Computed values

- gas-phase reaction Co(CH₂CHCH₂)(CO)₃ + N₂H₄ → Co(NH₂NH)(CO)₃ + CH₃CHCH₂: r²SCAN-D4//ωB97X-D3(BJ) (remark: the same calculation in ωB97M-V missed its lab check on activation energies) activation enthalpy at 298 K (from separated reactants, singlet path) 71.7 kJ/mol